DFT results

| Crystal | System | Theory | Minimum distance between Cl of the molecule and C of the sheet [Å] | Cl-H bond length in the molecule [Å] | Pore expansion ⟨Δr<sub>∥</sub>⟩ (mean in-plane displacement of the nearest atoms, positive away from the guest) [Å] | Maximum displacement of the membrane atoms [Å] | Sheet deformation energy [eV] | Magnetic moment from the integrated net spin density [μB] |
|---|---|---|---|---|---|---|---|---|
| one HCl molecule on free-standing graphene with a ten-atom hole (two fused rings) whose 8 rim atoms each carry one H | at the transition state for passing through | r2SCAN+rVV10 | 3.28 | 1.283 | 0.08 | 1.20 | 0.23 | 0.00 |